Simulation summary

| formula | space group | theory | enthalpy of formation [eV atom⁻¹] |
|---|---|---|---|
| Ba3ZnRu2O9 | P63/mmc | DFT-r2SCAN | -2.1 |
| YScMg$_6$ | Fm$\bar{3}$m | DFT-r2SCAN | 0.0 |
| AcGe$_3$ | P6$_3$/mmc | DFT-r2SCAN | -0.4 |
| Cs$_{16}$Li$_{16}$Co$_7$O$_{28}$(PO$_4$) | P1 | r²SCAN+U | -1.7 |
| Ca$_2$YNbO$_6$ | P2$_1$/c | DFT-r2SCAN | -3.4 |
| Cr3Nb9S16 | C2/m | DFT-r2SCAN | -1.2 |
| YbSc$_4$O$_6$ | Cmcm | DFT-PBEsol | -3.3 |
| CsRbHf$_4$Zr$_4$N$_{10}$ | P2/m | r²SCAN+rVV10 | -1.8 |
| Li$_2$Zn$_2$GaAlAs$_4$ | I$\bar{4}$2m | DFT-r2SCAN | -0.6 |
| Y$_2$Ir$_6$B | Fm$\bar{3}$m | DFT-r2SCAN | -0.7 |
| KSr$_{15}$Ir$_8$Ta$_8$O$_{48}$ | P1 | DFT-r2SCAN | -2.6 |
| LuBiMg2O6 | P-1 | DFT-r2SCAN | -2.4 |
| VSiAs | Pnma | DFT-PBEsol | -0.5 |
| Ca$_2$PtZn$_2$As$_3$ | P6$_3$/mmc | DFT-r2SCAN | -0.9 |
| Hg$_3$Cd$_5$P$_{16}$ | P1 | r²SCAN+rVV10 | -0.1 |
| SrIr$_8$O$_{20}$ | P$\bar{4}$2$_1$m | DFT-r2SCAN | -1.0 |